When gaseous SeH(OSiMe3) (name: hydrido(trimethylsiloxo)selenium) is calculated with ωB97M-V//ωB97X-D3(BJ), the Se 4p component of the MO hosting the attached electron after geometry relaxation of the anion is 46 %, the O 2p component of the MO hosting the attached electron after geometry relaxation of the anion is 45 % and the root-mean-square (RMS) radius of the orbital occupied by the extra electron in the geometry-optimized anion is 2.0 Å.